Relaxed structures from a DFT study of the aqueous cleavage of the Si-Ge bond of SiH2(GeH3)-GeH3 (a cluster model of SiGe) by HF2⁻; no further explicit waters

They can include metastable forms and fragments. Learned potentials proposed many of the starting structures.

The reactants' complex (2 F, 2 Ge, 9 H and 1 Si atoms, charge -1, singlet), relaxed in B3LYP-D4 in a continuum of water:
14
pbc="F F F"
Ge -1.076 -0.409 1.953
Si -0.279 1.602 0.941
Ge 0.77 1.174 -1.163
F 1.217 -2.484 -2.988
F 0.155 -2.71 -0.979
H 0.088 -1.389 2.203
H -2.107 -1.104 1.04
H -1.756 -0.115 3.308
H 0.694 2.263 1.854
H -1.419 2.539 0.743
H 1.972 0.225 -0.986
H -0.227 0.52 -2.141
H 1.281 2.484 -1.801
H 0.686 -2.595 -1.982

The products' complex (2 F, 2 Ge, 9 H and 1 Si atoms, charge -1, singlet), relaxed in B3LYP-D4 in a continuum of water:
14
pbc="F F F"
Ge 1.746 0.758 -0.414
Si -0.254 1.67 0.562
Ge -1.198 -2.271 -0.184
F 0.262 1.175 2.188
F -0.772 2.173 -1.07
H 1.474 -0.079 -1.691
H 2.586 -0.151 0.522
H 2.718 1.88 -0.877
H -1.489 0.85 0.699
H -0.276 3.095 1.002
H 0.07 -1.904 0.603
H -1.317 -1.369 -1.423
H -1.114 -3.744 -0.63
H -2.435 -2.084 0.712

An intermediate (2 F, 2 Ge, 9 H and 1 Si atoms, charge -1, singlet), relaxed in B3LYP-D4 in a continuum of water:
14
pbc="F F F"
Ge -2.261 0.227 -0.229
Si -0.012 -0.486 -0.642
Ge 1.767 1.066 -0.243
F -0.079 -0.18 -2.382
F 1.343 -2.014 2.274
H -2.282 1.346 0.843
H -3.042 0.777 -1.452
H -3.124 -0.923 0.353
H 0.29 -1.929 -0.868
H 0.015 -0.762 0.979
H 2.239 1.891 -1.469
H 1.355 2.093 0.843
H 3.03 0.357 0.314
H 0.761 -1.461 1.677

An intermediate (2 F, 2 Ge, 9 H and 1 Si atoms, charge -1, singlet), relaxed in B3LYP-D4 in a continuum of water:
14
pbc="F F F"
Ge 0.079 1.928 -0.672
Si 0.859 1.128 1.44
Ge -0.292 -2.071 -0.283
F -2.745 -2.607 -2.081
F 1.571 2.437 2.172
H -1.454 1.811 -0.765
H 0.462 3.414 -0.858
H 0.701 1.12 -1.826
H 1.953 0.136 1.376
H -0.2 0.74 2.398
H -0.247 -0.665 0.483
H 0.076 -2.957 0.982
H 1.174 -1.978 -0.882
H -1.937 -2.436 -1.483
